PtAuAgZn in P4mm, tetragonal, manganese-for-platinum substitution, site fraction 1/8; r2SCAN+rVV10; substitution energy 0.23 eV
Co2HfSi2 in I4/mmm, tetragonal, lithium-for-hafnium substitution, site fraction 1/5; DFT-PBEsol; density of states within about 0.4 eV of the Fermi level 0.504 states/eV per atom
Cu3N (copper nitride) in Pm-3m, cubic, gallium-for-copper substitution, site fraction 1/24; SCAN+rVV10 (remark: doubtful: it includes the strain energy of another functional's geometry); substitution energy 0.43 eV
Rh2Pd in I4/mmm, tetragonal; DFT-PBEsol; formation energy 0.06 eV/atom